Calculated properties

tetragonal thorium oxysulfide (001) covered by cubic yttrium hexaboride (110) was studied in r²SCAN+rVV10 (remark: this method failed a lab check: work of separation), where its work of separation equals 0.939 J/m². Within r²SCAN linear response, Sc2CrC3 [Pbam] (transition: Curie) is found to have a mean-field Curie temperature by linear response of 309 K, a Curie-Weiss temperature by linear response of 309 K and a magnon bandwidth by linear response of 393 meV.